DFT results

With r²SCAN, we obtain for Au3Tb3Sb4 (I-43d) a valence-band separation Ev1 − Ev2 of 0.00 eV.
With r²SCAN, we obtain for CuYBaSeS2 (Cmcm) a valence-band separation Ev1 − Ev2 of 0.03 eV.
With r²SCAN, we obtain for Y3Se4O12F (P63) a valence-band separation Ev1 − Ev2 of 0.00 eV.
With r²SCAN, we obtain for CaBa8B6N12 (Pm-3m) a valence-band separation Ev1 − Ev2 of 0.00 eV.
Calculations on SmNa2SbS4 (P2/m) with r²SCAN yield a valence-band separation Ev1 − Ev2 of 1.39 eV.
With r2SCAN+rVV10, we obtain for HgLiNaSe2 (C2/m) a valence-band separation Ev1 − Ev2 of 0.21 eV.
Calculations on NaLiBe2F6 (C2/c) with r²SCAN yield a valence-band separation Ev1 − Ev2 of 0.00 eV.
Calculations on TaTl3Se2S2 (Fmm2) with r2SCAN+rVV10 yield a valence-band separation Ev1 − Ev2 of 0.39 eV.
Calculations on TiZnSr2S5 (Cmc21) with r²SCAN yield a valence-band separation Ev1 − Ev2 of 0.00 eV.
With r2SCAN+rVV10, we obtain for ScMgCsI6 (P312) a valence-band separation Ev1 − Ev2 of 0.00 eV.
With r2SCAN+rVV10, we obtain for PdBiAgSe3 (P212121) a valence-band separation Ev1 − Ev2 of 0.00 eV.
With r²SCAN, we obtain for Bi2LaNa3S6 (C2/m) a valence-band separation Ev1 − Ev2 of 0.15 eV.